Relaxed structures from a DFT study of Ti on Si's site at the C core of the 90° Shockley partial in SiC (F-43m)

They can include metastable forms and reference structures, such as a clean host or a free molecule. Learned potentials proposed many of the starting structures, and made any amorphous part.

The defect in the dipole's cell (C288Si287Ti), relaxed in r2SCAN:
576
Lattice="15.0888 -15.1411 0.0158 16.9147 15.1411 -0.0209 0 0 12.3218" pbc="T T T"
C 8.44 -7.871 0.011
Si 15.612 -7.253 0.005
C 15.646 -5.362 0.005
C 20.928 -5.382 0.006
Si 22.7 -4.788 0.023
Si 6.601 -4.693 0.011
Si 17.432 -4.735 0.003
C 22.75 -2.902 0.025
C 27.845 -2.912 0.007
C 6.525 -2.803 0.005
C 17.535 -2.846 0.001
Si 2.877 -2.196 0.01
Si 14.031 -2.197 0.002
C 2.62 -0.309 0.031
C 14.29 -0.313 0.003
Si 0.817 0.322 0.001
Si 6.053 0.361 0.016
C 16.272 2.211 -0.002
Si 18.073 2.842 -0.005
Si 12.823 2.899 0
C 18.151 4.733 0.001
C 23.546 4.678 0.031
C 12.867 4.765 0.006
Si 25.351 5.341 0.003
Si 14.629 5.378 0.003
Si 19.948 5.354 0.006
C 9.341 7.242 -0.003
C 14.636 7.256 0.006
C 19.966 7.253 0.003
Si 11.105 7.853 0.02
Si 16.401 7.888 0
Si 21.755 7.887 0.007
C 11.082 9.716 0.048
C 16.364 9.775 -0.005
C 21.731 9.789 -0.004
Si 12.827 10.358 0.006
Si 18.128 10.409 -0.008
C 18.033 12.298 -0.016
Si 10.913 0.501 0.138
Si 23.511 2.745 0.068
Si 24.52 -2.323 0.171
C 25.047 -0.495 0.609
Si 8.814 0.505 1.166
C 26.589 -0.472 1.305
C 9.41 -2.731 1.448
C 13.069 -12.936 1.542
Si 14.828 -12.295 1.548
C 14.746 -10.405 1.547
C 20.035 -10.367 1.53
Si 16.512 -9.771 1.547
C 11.141 -7.876 1.546
C 16.494 -7.884 1.545
C 21.778 -7.882 1.538
Si 18.264 -7.252 1.544
Si 12.936 -7.248 1.547
C 18.291 -5.371 1.544
C 7.55 -5.295 1.547
C 12.969 -5.348 1.547
Si 20.064 -4.757 1.546
Si 9.367 -4.66 1.508
Si 14.773 -4.727 1.546
C 20.141 -2.876 1.541
C 14.877 -2.835 1.548
Si 11.337 -2.151 1.526
Si 16.693 -2.204 1.54
C 22.139 -0.403 1.492
C 16.929 -0.318 1.527
Si 18.751 0.309 1.5
Si 30.182 0.312 1.507
C 3.267 2.229 1.532
C 13.645 2.22 1.541
C 18.949 2.198 1.53
C 8.45 2.319 1.466
Ti 26.232 2.668 1.523
Si 20.78 2.802 1.538
Si 4.987 2.904 1.516
Si 10.2 2.947 1.525
Si 15.421 2.85 1.541
C 15.494 4.737 1.543
C 20.842 4.708 1.544
C 26.255 4.742 1.542
C 10.221 4.796 1.538
Si 6.7 5.402 1.507
Si 11.99 5.382 1.545
Si 17.273 5.368 1.542
C 17.29 7.259 1.541
C 22.667 7.252 1.55
Si 13.748 7.874 1.547
Si 19.071 7.891 1.541
C 13.714 9.751 1.548
C 19.041 9.787 1.536
Si 15.464 10.395 1.536
Si 20.821 10.431 1.535
C 15.373 12.28 1.522
Si 17.112 12.93 1.522
C 16.893 14.821 1.516
Si 11.144 -9.794 1.551
Si 23.548 -7.293 1.55
Si 7.544 -7.228 1.559
C 23.544 -5.445 1.56
Si 25.292 -4.835 1.626
C 3.826 -2.813 1.554
Si 21.912 -2.283 1.555
Si 26.964 -2.321 1.554
Si 5.611 -2.144 1.568
C 5.339 -0.257 1.613
C 11.755 -0.299 1.589
Si 3.484 0.343 1.563
Si 13.498 0.329 1.559
Si 22.651 5.326 1.569
C 11.989 7.245 1.557
C 25.263 -2.99 1.717
C 24.232 2.047 1.667
Si 23.87 0.21 1.868
C 9.092 -0.276 2.893
Si 8.601 -2.103 3.021
C 29.288 -0.337 3.008
Si 21.32 0.263 3.025
Si 27.42 0.261 2.972
Si 7.581 2.948 3.014
C 7.582 4.802 3.042
C 15.725 -12.926 3.088
Si 17.472 -12.286 3.091
C 12.061 -10.418 3.089
C 17.4 -10.402 3.086
Si 13.843 -9.779 3.087
Si 19.154 -9.761 3.081
C 8.438 -7.874 3.102
C 13.828 -7.884 3.086
C 19.134 -7.889 3.083
Si 15.611 -7.255 3.085
Si 20.897 -7.275 3.08
Si 10.238 -7.228 3.083
C 15.646 -5.365 3.084
C 20.903 -5.418 3.085
C 10.257 -5.3 3.071
Si 22.669 -4.848 3.093
Si 12.081 -4.702 3.086
Si 17.431 -4.736 3.084
Si 6.652 -4.636 3.094
C 22.671 -3.023 3.091
C 27.849 -2.899 3.1
C 12.163 -2.804 3.096
C 17.53 -2.849 3.081
C 6.646 -2.668 3.091
Si 2.869 -2.198 3.088
Si 14.022 -2.19 3.091
Si 19.319 -2.227 3.079
C 2.627 -0.307 3.086
C 14.292 -0.307 3.112
C 19.531 -0.339 3.06
Si 0.828 0.323 3.069
Si 10.863 0.347 3.091
Si 16.099 0.323 3.087
C 27.306 2.147 3.127
C 11.014 2.238 3.06
C 16.279 2.212 3.079
C 21.619 2.154 3.113
C 5.826 2.352 3.067
Si 18.079 2.84 3.076
Si 29.063 2.824 3.064
Si 12.788 2.855 3.076
C 12.846 4.736 3.084
C 18.156 4.735 3.08
C 23.541 4.677 3.13
Si 25.35 5.338 3.09
Si 9.344 5.4 3.074
Si 14.618 5.364 3.083
Si 19.954 5.358 3.084
C 14.629 7.245 3.085
C 9.34 7.253 3.083
C 19.976 7.264 3.081
Si 11.108 7.848 3.102
Si 16.396 7.883 3.081
Si 21.771 7.905 3.085
C 11.091 9.701 3.129
C 16.361 9.77 3.076
C 21.763 9.829 3.075
Si 12.827 10.361 3.093
Si 18.125 10.406 3.073
C 18.027 12.296 3.063
Si 14.469 12.915 3.054
Si 6.016 0.501 3.215
Si 23.489 2.745 3.198
Si 24.351 -2.35 3.27
C 23.832 -0.519 3.733
Si 8.107 0.511 4.25
C 22.293 -0.505 4.408
C 26.729 -0.384 4.545
C 8.44 2.321 4.549
C 13.061 -12.935 4.627
Si 14.824 -12.298 4.629
C 14.742 -10.408 4.628
C 20.033 -10.364 4.63
Si 11.154 -9.78 4.628
Si 16.51 -9.773 4.627
C 11.141 -7.872 4.622
C 16.492 -7.887 4.626
C 21.78 -7.881 4.621
Si 18.261 -7.255 4.623
Si 23.548 -7.284 4.638
Si 7.541 -7.227 4.639
Si 12.937 -7.248 4.624
C 12.972 -5.352 4.622
C 18.287 -5.376 4.624
C 23.545 -5.43 4.646
C 7.548 -5.297 4.634
Si 20.06 -4.768 4.624
Si 9.364 -4.662 4.623
Si 14.775 -4.73 4.624
C 20.132 -2.895 4.622
C 3.808 -2.832 4.623
C 14.883 -2.841 4.625
C 9.402 -2.734 4.619
Si 21.902 -2.332 4.613
Si 26.958 -2.274 4.631
Si 16.694 -2.205 4.622
Si 5.576 -2.145 4.628
C 16.932 -0.319 4.623
Si 3.422 0.335 4.645
Si 13.433 0.34 4.648
Si 18.732 0.314 4.607
Si 30.162 0.312 4.57
C 3.26 2.229 4.621
C 13.633 2.222 4.622
C 18.933 2.204 4.624
Si 15.419 2.847 4.619
Si 20.754 2.82 4.631
Si 26.336 2.815 4.644
Si 4.983 2.91 4.619
Si 10.195 2.902 4.598
C 15.491 4.735 4.622
C 20.834 4.72 4.631
C 26.28 4.716 4.623
C 10.217 4.768 4.609
Si 6.702 5.4 4.594
Si 11.984 5.371 4.626
Si 17.273 5.365 4.621
C 11.987 7.237 4.638
C 17.289 7.256 4.62
C 22.663 7.259 4.632
Si 13.748 7.868 4.627
Si 19.069 7.886 4.62
C 13.716 9.743 4.627
C 19.037 9.78 4.613
Si 15.463 10.396 4.615
Si 20.815 10.422 4.614
C 15.371 12.287 4.601
Si 17.112 12.932 4.601
C 16.894 14.824 4.583
Si 25.301 -4.827 4.684
C 25.277 -2.976 4.74
Si 11.294 -2.153 4.651
C 5.165 -0.283 4.681
C 11.573 -0.269 4.695
C 24.552 2.14 4.741
Si 22.644 5.34 4.65
Si 24.982 0.258 4.949
C 7.827 -0.284 5.96
Si 8.32 -2.137 6.093
C 19.628 -0.338 6.104
C 29.362 -0.338 6.122
Si 21.507 0.259 6.051
Si 27.566 0.264 6.078
C 21.683 2.158 6.141
C 5.878 2.256 6.143
Si 7.591 2.934 6.101
C 7.581 4.79 6.128
Si 9.346 5.387 6.148
C 18.032 12.299 6.145
Si 14.471 12.908 6.141
C 15.72 -12.926 6.171
Si 17.467 -12.285 6.172
C 12.058 -10.414 6.17
C 17.4 -10.397 6.168
Si 13.841 -9.778 6.169
Si 19.152 -9.742 6.163
C 8.442 -7.879 6.178
C 13.825 -7.883 6.167
C 19.14 -7.869 6.164
Si 15.61 -7.254 6.166
Si 20.908 -7.255 6.162
Si 10.242 -7.24 6.164
C 15.645 -5.363 6.166
C 20.928 -5.382 6.167
C 10.272 -5.327 6.151
Si 22.7 -4.787 6.184
Si 6.6 -4.693 6.173
Si 12.09 -4.715 6.162
Si 17.432 -4.734 6.164
C 22.752 -2.902 6.186
C 27.846 -2.917 6.167
C 6.525 -2.802 6.167
C 12.193 -2.823 6.161
C 17.536 -2.845 6.163
Si 2.876 -2.195 6.171
Si 14.031 -2.197 6.164
Si 19.334 -2.222 6.154
C 2.619 -0.308 6.192
C 14.29 -0.314 6.165
Si 0.816 0.322 6.164
Si 16.087 0.323 6.154
Si 6.053 0.361 6.177
C 16.271 2.212 6.162
C 27.269 2.16 6.167
C 11.07 2.347 6.154
Si 18.07 2.843 6.16
Si 23.539 2.757 6.229
Si 29.05 2.83 6.151
Si 12.822 2.899 6.161
C 18.15 4.734 6.164
C 23.548 4.683 6.191
C 12.867 4.765 6.167
Si 25.351 5.335 6.167
Si 14.628 5.379 6.164
Si 19.947 5.356 6.168
C 9.341 7.242 6.158
C 14.636 7.256 6.167
C 19.965 7.254 6.164
Si 11.105 7.852 6.181
Si 16.4 7.889 6.161
Si 21.755 7.888 6.168
C 11.082 9.715 6.208
C 16.364 9.775 6.156
C 21.731 9.79 6.157
Si 12.828 10.355 6.166
Si 18.128 10.409 6.153
Si 24.521 -2.324 6.331
Si 10.913 0.501 6.299
C 25.054 -0.5 6.765
Si 8.814 0.505 7.327
C 26.59 -0.494 7.472
C 9.409 -2.732 7.609
C 8.45 2.319 7.627
C 13.059 -12.935 7.703
Si 14.822 -12.296 7.708
C 14.743 -10.406 7.708
C 20.035 -10.367 7.691
Si 11.134 -9.804 7.712
Si 16.511 -9.771 7.707
C 11.132 -7.886 7.707
C 16.494 -7.884 7.706
C 21.778 -7.882 7.699
Si 12.932 -7.253 7.708
Si 18.264 -7.251 7.705
Si 23.548 -7.294 7.711
Si 7.544 -7.229 7.72
C 12.967 -5.352 7.708
C 18.293 -5.369 7.705
C 23.543 -5.446 7.72
C 7.55 -5.296 7.708
Si 20.067 -4.754 7.707
Si 9.367 -4.66 7.669
Si 14.772 -4.729 7.707
C 20.148 -2.869 7.702
C 3.826 -2.813 7.715
C 14.877 -2.836 7.709
Si 21.923 -2.273 7.715
Si 26.965 -2.329 7.714
Si 11.337 -2.151 7.688
Si 16.694 -2.204 7.701
Si 5.611 -2.143 7.728
C 22.169 -0.382 7.651
C 16.932 -0.318 7.688
Si 3.486 0.344 7.723
Si 13.497 0.329 7.72
Si 18.757 0.311 7.661
Si 30.176 0.312 7.669
C 3.27 2.229 7.692
C 13.644 2.22 7.703
C 18.956 2.2 7.691
Si 26.27 2.729 7.709
Si 20.791 2.805 7.697
Si 4.989 2.904 7.676
Si 10.2 2.947 7.686
Si 15.42 2.851 7.703
C 15.493 4.738 7.704
C 20.845 4.71 7.706
C 26.245 4.668 7.7
C 10.221 4.796 7.699
Si 22.653 5.33 7.73
Si 6.7 5.402 7.668
Si 11.989 5.381 7.706
Si 17.272 5.37 7.703
C 11.989 7.244 7.718
C 17.289 7.26 7.702
C 22.667 7.253 7.711
Si 13.748 7.873 7.708
Si 19.07 7.892 7.702
C 13.714 9.75 7.709
C 19.041 9.788 7.696
Si 15.463 10.396 7.697
Si 20.821 10.431 7.696
C 15.371 12.282 7.683
Si 17.111 12.931 7.683
C 16.89 14.822 7.677
Si 25.292 -4.838 7.787
C 5.34 -0.256 7.773
C 11.754 -0.299 7.75
C 24.383 2.108 7.82
C 25.263 -2.994 7.876
Si 23.918 0.232 8.03
C 9.091 -0.277 9.053
Si 27.402 0.263 9.118
C 15.729 -12.926 9.242
Si 17.475 -12.286 9.249
C 12.055 -10.422 9.248
C 17.401 -10.402 9.246
Si 13.84 -9.782 9.247
Si 19.154 -9.76 9.241
C 13.826 -7.887 9.246
C 19.135 -7.888 9.243
Si 15.61 -7.256 9.246
Si 20.898 -7.274 9.241
Si 10.238 -7.23 9.245
C 15.646 -5.366 9.245
C 20.904 -5.417 9.246
C 10.257 -5.302 9.231
Si 12.081 -4.703 9.248
Si 17.432 -4.735 9.244
C 17.534 -2.848 9.242
Si 2.869 -2.198 9.248
Si 19.324 -2.224 9.239
Si 8.601 -2.103 9.182
C 2.628 -0.307 9.246
C 19.543 -0.335 9.218
C 29.281 -0.336 9.169
Si 0.83 0.323 9.228
Si 16.099 0.324 9.247
Si 21.337 0.268 9.181
C 11.014 2.238 9.221
C 16.279 2.212 9.239
C 27.248 2.163 9.212
C 5.826 2.352 9.228
Si 18.08 2.841 9.234
Si 29.043 2.818 9.217
Si 7.581 2.948 9.175
Si 12.787 2.855 9.238
C 12.846 4.736 9.245
C 18.156 4.736 9.24
C 7.582 4.802 9.203
Si 25.353 5.33 9.248
Si 9.344 5.4 9.235
Si 14.617 5.364 9.244
Si 19.954 5.359 9.244
C 14.629 7.246 9.247
C 9.34 7.253 9.244
C 19.976 7.265 9.241
Si 16.396 7.883 9.242
Si 21.771 7.905 9.246
C 16.36 9.77 9.237
C 21.762 9.83 9.236
Si 18.125 10.406 9.234
C 18.027 12.295 9.223
Si 14.466 12.917 9.215
C 8.442 -7.882 9.257
Si 22.67 -4.846 9.253
Si 6.652 -4.635 9.254
C 22.675 -3.02 9.251
C 27.849 -2.904 9.261
C 12.163 -2.805 9.257
C 6.646 -2.668 9.252
Si 14.022 -2.191 9.251
C 14.293 -0.307 9.273
Si 10.863 0.347 9.252
C 21.655 2.157 9.26
Si 23.532 2.76 9.35
C 23.546 4.682 9.292
Si 11.108 7.848 9.263
C 11.091 9.7 9.291
Si 12.828 10.358 9.254
Si 24.355 -2.348 9.429
Si 6.017 0.501 9.376
C 23.84 -0.513 9.895
Si 8.107 0.511 10.411
C 22.299 -0.503 10.568
C 26.729 -0.39 10.699
Si 30.166 0.31 10.725
C 8.44 2.321 10.71
C 16.897 14.823 10.741
C 13.073 -12.936 10.766
Si 14.83 -12.298 10.779
C 14.744 -10.407 10.787
C 20.033 -10.363 10.791
Si 11.156 -9.78 10.79
Si 16.511 -9.772 10.787
C 11.142 -7.872 10.784
C 16.492 -7.886 10.786
C 21.78 -7.88 10.782
Si 18.262 -7.254 10.783
Si 23.548 -7.284 10.799
Si 7.542 -7.227 10.796
Si 12.938 -7.248 10.786
C 12.972 -5.351 10.783
C 18.288 -5.375 10.785
C 23.544 -5.43 10.806
C 7.548 -5.298 10.792
Si 20.061 -4.767 10.784
Si 25.3 -4.827 10.845
Si 9.364 -4.662 10.783
Si 14.775 -4.729 10.785
C 20.134 -2.894 10.783
C 3.808 -2.832 10.783
C 14.883 -2.841 10.785
C 9.402 -2.734 10.78
Si 21.904 -2.33 10.774
Si 26.957 -2.276 10.789
Si 11.294 -2.153 10.812
Si 16.695 -2.205 10.782
Si 5.576 -2.145 10.789
C 5.165 -0.283 10.842
C 16.933 -0.319 10.782
Si 3.422 0.335 10.806
Si 13.433 0.34 10.808
Si 18.734 0.314 10.763
C 3.26 2.229 10.781
C 13.633 2.222 10.782
C 18.938 2.204 10.776
Si 15.419 2.847 10.778
Si 20.761 2.819 10.779
Si 26.353 2.809 10.784
Si 4.983 2.91 10.78
Si 10.194 2.902 10.759
C 15.491 4.735 10.783
C 20.836 4.72 10.789
C 26.283 4.713 10.782
C 10.216 4.768 10.77
Si 22.645 5.34 10.812
Si 6.702 5.4 10.754
Si 11.984 5.371 10.788
Si 17.273 5.365 10.781
C 11.987 7.237 10.8
C 17.289 7.256 10.781
C 22.663 7.259 10.791
Si 13.747 7.868 10.789
Si 19.069 7.886 10.781
C 13.716 9.744 10.789
C 19.037 9.78 10.774
Si 15.463 10.396 10.776
Si 20.815 10.422 10.774
C 15.372 12.285 10.76
Si 17.113 12.931 10.761
C 25.276 -2.976 10.902
C 11.573 -0.269 10.855
C 24.564 2.141 10.914
Si 24.986 0.256 11.116
C 7.827 -0.284 12.121
Si 21.497 0.254 12.211
Si 27.59 0.252 12.215
C 27.361 2.126 12.233
C 15.72 -12.926 12.328
Si 17.466 -12.284 12.332
C 12.066 -10.413 12.329
C 17.4 -10.397 12.328
Si 13.846 -9.775 12.329
Si 19.152 -9.742 12.323
C 13.828 -7.88 12.328
C 19.14 -7.869 12.324
Si 20.908 -7.255 12.323
Si 10.243 -7.238 12.325
C 10.272 -5.326 12.311
Si 12.091 -4.714 12.323
C 12.194 -2.822 12.322
Si 19.331 -2.224 12.314
Si 8.32 -2.137 12.254
C 19.622 -0.34 12.264
C 29.375 -0.346 12.281
Si 16.088 0.323 12.313
C 21.662 2.154 12.293
C 5.877 2.256 12.305
C 11.071 2.347 12.314
Si 29.084 2.83 12.296
Si 7.59 2.934 12.263
C 7.581 4.79 12.289
Si 9.346 5.387 12.309
Si 14.476 12.905 12.301
